V2PdAgS4 (#164) by HSE06 -> density of states within about 0.2 eV of the Fermi level 0.213 states/eV per atom
Ti3Ir2Pt, (101) slab, ~11 Å thick ({301} of the parent tetragonal lattice), outermost Ir replaced by Ni by vdW-DF2 -> density of states within about 0.2 eV of the Fermi level 1.097 states/eV per atom
(10-11) Y4Rh2Au surface (#166), 4.1-Å-thick slab by BEEF-vdW (remark: doubtful) -> density of states within about 0.2 eV of the Fermi level 1.071 states/eV per atom
(100) Ni4Au3 surface (#139), 6.9-Å-thick slab by HSE06 (remark: doubtful: the cells may be in different spin or electronic states, so their differences needn't come from the stated change) -> density of states within about 0.2 eV of the Fermi level 0.248 states/eV per atom, spin polarisation near the Fermi level -14.02 %, largest spin moment on one atom 1.208 μB
(100) Ta8Pd surface (#139), 14.4-Å-thick slab by r²SCAN -> density of states within about 0.2 eV of the Fermi level 0.927 states/eV per atom
(001) TiNbSi4 surface (#12), 7.2-Å-thick slab by LDA -> density of states within about 0.2 eV of the Fermi level 0.490 states/eV per atom
(100) Ba8Ca surface (#139), 12.8-Å-thick slab by vdW-DF-cx (remark: doubtful: the cells may differ in a second way, such as a distortion that only some of them made, so their differences needn't come from the stated change) -> density of states within about 0.2 eV of the Fermi level 1.306 states/eV per atom
(10-10) Pt3GeBi5 surface (#157), 11.4-Å-thick slab by PBEsol (remark: doubtful) -> density of states within about 0.2 eV of the Fermi level 0.581 states/eV per atom
(110) Zr2Co3Si4 surface (#64), 4.8-Å-thick slab by LDA -> density of states within about 0.2 eV of the Fermi level 0.851 states/eV per atom
TiNiCu2, (001) slab, approximately 10 Å in thickness, {001}-oriented with respect to the parent tetragonal axes by PBEsol -> density of states within about 0.2 eV of the Fermi level 0.697 states/eV per atom
(10-10) LaScNi2Ga2 surface (#164), 14.7-Å-thick slab by r²SCAN (remark: doubtful: the cells may differ in a second way, such as a distortion that only some of them made, so their differences needn't come from the stated change) -> density of states within about 0.2 eV of the Fermi level 0.689 states/eV per atom
VZnGa2, (100) slab, around 9 angstroms thick, outermost vanadium swapped out for niobium by r²SCAN -> density of states within about 0.2 eV of the Fermi level 0.517 states/eV per atom, spin polarisation near the Fermi level -24.67 %, largest spin moment on one atom 1.732 μB
(11-20) Ag3Cu2Al3 surface (#160), 7.1-Å-thick slab by LDA (remark: doubtful) -> density of states within about 0.2 eV of the Fermi level 0.327 states/eV per atom
(001) RhCo2 surface (#129), 10.4-Å-thick slab by r²SCAN -> density of states within about 0.2 eV of the Fermi level 1.031 states/eV per atom, spin polarisation near the Fermi level -64.27 %, largest spin moment on one atom 2.034 μB
(10-10) Ti3Mo3Al2 surface (#155), 8.1-Å-thick slab by HISS -> density of states within about 0.2 eV of the Fermi level 0.544 states/eV per atom
(100) La3Cu surface (#44), 5.4-Å-thick slab by BEEF-vdW (remark: doubtful) -> density of states within about 0.2 eV of the Fermi level 1.749 states/eV per atom
(110) Ca4Au5In surface (#123), 10.1-Å-thick slab by HSE06 (remark: doubtful) -> density of states within about 0.2 eV of the Fermi level 0.542 states/eV per atom
(101) La3Ti2N6 surface (#139), 3.9-Å-thick slab by LDA -> density of states within about 0.2 eV of the Fermi level 0.593 states/eV per atom
(010) La3NiSi3 surface (#44), 6.5-Å-thick slab by PBEsol -> density of states within about 0.2 eV of the Fermi level 1.197 states/eV per atom
CaLa2Cu3 (P4/mmm), (110) surface, 10.0 Å film by HSE06 -> density of states within about 0.2 eV of the Fermi level 0.614 states/eV per atom
IrGe2 (Fm-3m) by WC -> density of states within about 0.2 eV of the Fermi level 0.406 states/eV per atom, mean Fermi velocity 7.252 10⁵ m/s
Hf2IrCo2, (100) slab, approximately 10 Å thick, indexed in the ordered unit cell, with Ni on the outermost Co sites by HSE06 -> density of states within about 0.2 eV of the Fermi level 0.440 states/eV per atom
(311) L12 Ag3In surface, 7.5-Å-thick slab by PBEsol (remark: doubtful) -> density of states within about 0.2 eV of the Fermi level 0.372 states/eV per atom
(110) PtAu3 surface (#123), 8.1-Å-thick slab by HSE06 -> density of states within about 0.2 eV of the Fermi level 0.246 states/eV per atom
(110) ScZrZn2 surface (#225), 7.0-Å-thick slab by LDA -> density of states within about 0.2 eV of the Fermi level 1.022 states/eV per atom
(001) YScPd surface (#62), 12.5-Å-thick slab by PBEsol -> density of states within about 0.2 eV of the Fermi level 1.260 states/eV per atom
(100) Ca2Zn3 surface (#127), 14.1-Å-thick slab by OFR2 (remark: doubtful) -> density of states within about 0.2 eV of the Fermi level 0.630 states/eV per atom
MoReSe4 (Pmmn), sheet, 4 layers by HISS -> density of states within about 0.2 eV of the Fermi level 0.338 states/eV per atom
V3Al (#65) by LDA -> density of states within about 0.2 eV of the Fermi level 1.259 states/eV per atom, mean Fermi velocity 2.708 10⁵ m/s
NbPt, (100) slab, around 9 angstroms thick, outermost niobium swapped out for vanadium by PBEsol+SOC -> density of states within about 0.2 eV of the Fermi level 1.123 states/eV per atom, largest spin moment on one atom 0.592 μB, largest orbital moment on one atom, in size 0.021 μB
(100) ZrRhPdAl surface (#119), 6.2-Å-thick slab by AM05 -> density of states within about 0.2 eV of the Fermi level 0.697 states/eV per atom
Cu3GeO4 (Pmn21), (010) surface, 10.9 Å film by r²SCAN (remark: doubtful: the average over energy may be far from the value at the Fermi level itself, and can even change the other way) -> density of states within about 0.2 eV of the Fermi level 0.329 states/eV per atom